crystal & symmetry & system & functional & remark & initial-state B 1s binding-energy shift from the perfect crystal (one atom 0.8 Å from the defect's centre) [eV] & initial-state B 1s binding-energy shift from the perfect crystal (one atom 1.3 Å from the defect's centre) [eV] & initial-state B 1s binding-energy shift from the perfect crystal (one atom 1.9 Å from the defect's centre) [eV] & initial-state B 1s binding-energy shift from the perfect crystal (one atom 2.1 Å from the defect's centre) [eV] & initial-state B 1s binding-energy shift from the perfect crystal (one atom 2.7 Å from the defect's centre) [eV] & initial-state B 1s binding-energy shift from the perfect crystal (one atom 2.8 Å from the defect's centre) [eV] \\
\hline
h-BN & P63/mmc & B on N's site next to O on N's site, at the measured lattice, charge +1 & r2SCAN & such values missed their lab check, which had only other elements & 1.08 & -2.04 & 2.59 & -0.44 & 2.25 & -0.65 \\